When an O atom (bonded to 2 Ga and 2 Zn; 3.12 Å from the defect) at an O vacancy (charge 0; the missing O was bonded to 2 Ga and 2 Zn; nearest metals Ga at 1.5 Å, Zn at 1.5 Å, Ga at 1.9 Å, Zn at 2.9 Å and Ga at 3.5 Å) in a-Ga-Zn-O (cation ratio Ga:Zn = 1:2) is calculated with HSE06 on r²SCAN geometries (remark: such values missed their lab check; a learned potential made the glass), the quadrupole coupling C_Q of ¹⁷O is -2.22 MHz.
When the band of the bend of SiH bonded to Ge and two Si (mixed with the wag of PH2 bonded to Ge; 3 modes per cell) at the reacting site after the step PH3(g) → PH2* + H* (at two bonded surface atoms (bare Ge and bare Ge)) on otherwise hydrogen-terminated Si(110) surface (1.3 nm² surface cell) is calculated with r²SCAN+rVV10 (remark: the product may have lower forms), the share of the named motion in the band is 61 %.
We ran DFT (r2SCAN) on an In atom (bonded to 5 O; 3.99 Å from the defect) at an O vacancy holding one H (charge -1; as H on metal; the missing O was bonded to 4 In; nearest metals In at 1.8 Å, In at 1.9 Å, In at 2.1 Å, In at 2.8 Å and Ga at 3.7 Å) in a-InGaZnO (In:Ga:Zn = 5:1:3) (remark: such values missed their lab check, which had only other elements; a learned potential made the glass; it may ionize in a larger cell; metals trap two of the electrons, and in HSE06 such forms are almost never as stable as charge +1) and found that its quadrupole coupling C_Q of ¹¹⁵In is 271 MHz and its field-gradient asymmetry η is 0.11.
When the breaking of the Ge-O bond in a cluster model of SiGe, GeH(SiH$_{3}$)$_{2}$-OH, on reaction with HCl in the aqueous phase (3 extra explicit H2O, [preassociated etchant] = 1 M, associative mechanism) is calculated with LC-ωPBE-D3(BJ)/SMD//B3LYP-D4 (remark: this method missed its lab check), the Gibbs energy of the reactant complex relative to the separated reactants (25 °C) is 8.3 kJ/mol, the Gibbs energy of the first transition state relative to the separated reactants (Ge-Cl forms and 2 H transfers, 25 °C) is 15.5 kJ/mol, the Gibbs energy of the intermediate relative to the separated reactants (adduct, 25 °C) is -12.9 kJ/mol and the Gibbs energy of the product complex relative to the separated reactants (25 °C) is -13.6 kJ/mol.
When gallium at the molybdenum position in molybdenum phosphide (MoP) (P$\bar{6}$m2, #187) (chemical-potential range limited by precipitation of the pure elements or by vacancies forming spontaneously, without other compounds as competing phases) is calculated with DFT (r2SCAN) (remark: not checked against measurements), the solution energy (Mo-rich, Ga from bulk Ga) is 3.60 eV and the solution energy (P-rich, Ga from bulk Ga) is 2.19 eV.
We ran RPBE//r²SCAN+rVV10 on initially bare GaAs(110), after adsorbing 5.9 F per nm² (1.35 nm² cell) (remark: a rebuilt layer, which a real surface needn't reach; r2SCAN+rVV10 missed its lab check on level shifts) and found that its shift of the vacuum level from the unmodified surface (against the potential deep in the slab) is 1.60 eV.
We ran harmonic transition-state theory on RPBE//rev-vdW-DF2 on the reaction Si3H8* → SiH3SiH2SiH2* + H* on Si-terminated Mo3Si(110) precovered with 5.9 I per nm² (1.35 nm² cell) (remark: the barrier may be far too high, as the top wasn't joined to the reactant; getting through the layer probably has a higher barrier; no saddle, as the path falls straight to the products) and found that its log10 of the backward rate constant in s⁻¹ (300 °C, per site at unit coverages) is 10.3 and its log10 of the reaction probability per collision from the gas (300 °C, if the layer doesn't block it) is -21.4.
When Hf on Si's site next to interstitial O in β-Si3N4 (P63/m) (net spin 1 μB at charge -1 and 0 μB at charge -2, in a metastable form at charge -1) is calculated with DD-r²SCAN (remark: one charge is never the lowest (negative U); such values missed their lab check), the relaxation energy (charge -1, from the geometry of charge -2) is 0.95 eV, the Huang Rhys factor (charge -1, from the geometry of charge -2) is 15, the effective phonon energy (charge -1, along the -1/-2 configuration coordinate) is 58 meV, the relaxation energy (charge -2, from the geometry of charge -1) is 1.02 eV, the Huang Rhys factor (charge -2, from the geometry of charge -1) is 14 and the effective phonon energy (charge -2, along the -1/-2 configuration coordinate) is 64 meV.
We ran DFT-LDA on a rutile TiO$_{2}$/GeO$_{2}$ (101) superlattice (2 cation planes alternating with 2, zero external stress, symmetry P21/c, a, b, c directions of undistorted rutile) (remark: the same calculation in r2SCAN+rVV10 missed its lab check; undoped rutile TiO2 comes out much too soft) and found that its soft-mode frequency along a is 265 cm-1, its soft-mode frequency along b is 149 cm-1, its soft-mode frequency along c is 401 cm-1, its soft-mode share of the ionic permittivity along a is 0.35, its soft-mode share of the ionic permittivity along b is 0.14 and its soft-mode share of the ionic permittivity along c is 0.63.
When ZnO (wurtzite), Na content 16.7% and B content 16.7% of cation sites (zero stress, single Zn$_{32}$Na$_{8}$B$_{8}$O$_{48}$ SQS, monodomain state) is calculated with hybrid DFT (HSE06) (remark: not checked against measurements), the elastic constant C11 is 129 GPa, the elastic constant C12 is 63 GPa, the elastic constant C13 is 50 GPa, the elastic constant C33 is 125 GPa and the elastic constant C44 is 32 GPa.
We ran rev-vdW-DF2 on solid Au(C9H18N2)(hmds) (C9H18N2 has SMILES CC(C)N1[C-]=[N+](C(C)C)CC1) (molecular crystal, space group C2/c, Z = 2 in the primitive cell) (remark: this method missed its lab check on differences between like compounds) and found that its change in zero-point energy on sublimation is -4.5 kJ/mol.
When Zr on Al's site next to interstitial H in α-Al2O3 (R-3c) (charge -1, spin 1/2, about C1 symmetry, nucleus: Zr with 1 H at 1.77 Å and 6 O at 2.07 to 2.22 Å, part of the defect and with the most spin) is calculated with DD-PBE0 on HSE06 geometries (remark: hardly checked against measurements for such a metal; the orbital term is left out, and may be large; the isotropic part lacks core polarization), the axial ⁹¹Zr hyperfine coupling b (A∥ = a + 2b) is 25.0 MHz.
We ran r²SCAN with semicore states on a Zn atom (bonded to 4 O at 1.94 to 2.03 Å) (the lower in coupling of 2 such) in a-Ga-Zn-O (cation ratio Ga:Zn = 1:5) (pristine, quenched model 5) (remark: such values missed their lab check; a learned potential made the glass) and found that its quadrupole coupling C_Q of ⁶⁷Zn is 18.6 MHz.
We ran DFT (r2SCAN) on an O atom (bonded to 3 In and 1 Ga; 3.50 Å from the defect) at an O vacancy (charge +2; the missing O was bonded to 3 In and 2 Zn; nearest metals In at 2.3 Å, Zn at 2.5 Å, In at 2.5 Å, Zn at 2.5 Å and In at 2.6 Å) in a-InGaZnO (In:Ga:Zn = 4:1:1) (remark: not checked against measurements; a learned potential made the glass; includes a lasting rearrangement of the glass; without the cell's charged background, about 0.2 eV higher per unit of positive charge; with the core hole its sign may differ) and found that its initial-state O 1s binding-energy shift (relative to its element's mean in the defect-free film) is 0.30 eV and its initial-state O 1s binding-energy shift (relative to the same atom without the defect) is 0.08 eV.
When a subsurface F interstitial in CoSi$_{2}$(110) (Co/Si termination) (8 F adatoms per cell (9.9 nm⁻²), the most weakly bound one moved to its preferred site between 2.15 and 4.3 Å deep while the rest remain adsorbed) is calculated with RPBE on rescaled rev-vdW-DF2 geometries (remark: the same calculation in rev-vdW-DF2 missed its lab check on pure metals; the layer reconstructs the surface, and other reconstructions may be lower; a host atom moved far off its site; reference state: metastable, as a structure with a displaced host atom lies lower), the energy relative to F on the surface is 3.18 eV.
When indium at the hafnium position next to nitrogen at the oxygen position in monoclinic HfO$_{2}$ (charge +3, spin 1/2, on the O site with 3 Hf at a mean 2.08 Å, about C1 symmetry, nucleus: N with 2 O at 1.34 to 1.37 Å and 2 Hf at 2.43 to 2.58 Å, part of the defect and with the most spin) is calculated with r²SCAN on HSE06 geometries (remark: in a test radical the isotropic part was over 25% off the all-electron value), the isotropic ¹⁴N hyperfine coupling a is 58.1 MHz and the axial ¹⁴N hyperfine coupling b (A∥ = a + 2b) is 40.9 MHz.